{"formula": "monoclinic Be2Si2As3P", "sg": "C2", "xc": "r2SCAN", "formation enthalpy [eV/atom]": -0.3}
{"formula": "orthorhombic Bi2O6Se", "sg": "Ccce", "xc": "r2SCAN", "average frequency weighted by the Bi partial VDOS [cm⁻¹]": 94, "average frequency weighted by the Se partial VDOS [cm⁻¹]": 328, "average frequency weighted by the O partial VDOS [cm⁻¹]": 399}
{"formula": "cubic InIrLi2", "sg": "F-43m", "xc": "r2SCAN", "λ_e-ph": 0.27, "Σλ_ν/λ for the three lowest phonon branches (ν = 1–3) [%]": 60, "critical temperature for superconductivity [K]": 0.00, "anisotropic superconducting transition temperature [K]": 0.00, "electronic specific heat coefficient γ including electron-phonon enhancement [mJ/(K² mol of formula units)]": 3.5, "spin-summed density of states at the Fermi energy [per eV per atom]": 0.29}
{"formula": "tetragonal VBO4", "sg": "I-4", "xc": "r2SCAN", "static dielectric constant κ": 7}
{"formula": "rhombohedral CaBa2B6O12", "sg": "R-3c", "case": "electron transport", "xc": "r2SCAN with spin–orbit coupling", "maximum power factor divided by relaxation time at 300 K [×10¹⁰ W/(m K² s)]": 3.2, "maximum power factor divided by relaxation time at 600 K [×10¹⁰ W/(m K² s)]": 8.7, "maximum power factor divided by relaxation time at 900 K [×10¹⁰ W/(m K² s)]": 14}
{"formula": "orthorhombic distrontium cuprate", "sg": "Immm", "xc": "HSE06", "electronic part of the relative permittivity (ε_el)": 4.17, "refractive index n": 2.04, "birefringence": 0.333, "sub-bandgap reflectance": 0.117, "electronic contribution to the polarizability [Å³ per formula unit]": 10.7}
{"formula": "tetragonal ZnCdMg6O8", "sg": "P4/mmm", "case": "hole carriers", "xc": "HSE06 with spin–orbit coupling", "thermoelectric power at 900 K and a carrier density of 1e+18 cm⁻³ [uV/K]": 607, "thermoelectric power at 900 K and a carrier density of 1e+19 cm⁻³ [uV/K]": 409, "thermoelectric power at 900 K and a carrier density of 1e+20 cm⁻³ [uV/K]": 212, "thermoelectric power at 900 K and a carrier density of 1e+21 cm⁻³ [uV/K]": 69}
{"formula": "orthorhombic Zr4SiN2", "sg": "Cmcm", "xc": "r2SCAN", "superconducting critical temperature T_c at μ* = 0.10 [K]": 3.9, "superconducting critical temperature T_c at μ* = 0.16 [K]": 1.3}
{"formula": "CsNiBr3", "sg": "P63/mmc", "xc": "r2SCAN+U+rVV10", "nearest-neighbour Ni–Br distance [Å]": 2.57, "nearest-neighbour Cs–Br distance [Å]": 3.73}
{"formula": "rhombohedral tin disulfide", "sg": "R-3m", "xc": "r2SCAN+rVV10", "avg. on-site spring constant k of Sn [N/m]": 192, "avg. on-site spring constant k of S [N/m]": 124}
{"formula": "monoclinic Bi3O4Cl", "sg": "C2/c", "xc": "r2SCAN", "single-axis rms displacement u_rms (Bi, 298 K) [Å]": 0.099, "single-axis rms displacement u_rms (O, 298 K) [Å]": 0.123, "single-axis rms displacement u_rms (Cl, 298 K) [Å]": 0.165}
{"formula": "Er(SeO3)F", "sg": "P21/c", "xc": "r2SCAN", "average frequency weighted by the Er partial VDOS [cm⁻¹]": 134, "average frequency weighted by the Se partial VDOS [cm⁻¹]": 266, "average frequency weighted by the O partial VDOS [cm⁻¹]": 434, "average frequency weighted by the F partial VDOS [cm⁻¹]": 305}
{"formula": "orthorhombic Mg2BO3F", "sg": "Pnma", "xc": "r2SCAN", "temperature coefficient of the band gap at 300 K [meV/K]": -1.10, "zero-point renormalization of the band gap [meV]": -1116, "band-gap renormalisation ΔE_g at T = 300 K [meV]": -1284, "change in band gap from 0 to 300 K [meV]": -168, "Tr(ε_∞)/3": 2.50}
{"formula": "triclinic GaSe2", "sg": "P-1", "case": "at T = 300 K", "xc": "r2SCAN+rVV10", "lattice thermal conductivity along the a axis within a single 100 nm grain [W m⁻¹ K⁻¹]": 5.3, "single-grain lattice thermal conductivity κ_l (b axis, 100 nm grain) [W m⁻¹ K⁻¹]": 0.68, "c-axis κ_ph within one 100 nm crystallite [W m⁻¹ K⁻¹]": 3.0}
{"formula": "monoclinic Al3Dy2Si2", "sg": "C2/m", "xc": "r2SCAN", "highest phonon energy ħω_max [meV]": 51}
{"formula": "tetragonal Ga6PtLa", "sg": "P4/mmm", "xc": "PBEsol with spin–orbit coupling", "plasma frequency [eV]": 4.4, "root mean square electron velocity on the Fermi surface [×10⁶ m/s]": 0.66, "spin-summed density of states at the Fermi energy [per eV per atom]": 0.31, "λ_e-ph": 0.44, "transport e-ph coupling strength (λ_tr)": 0.43, "λ_tr-weighted median phonon energy [meV]": 11}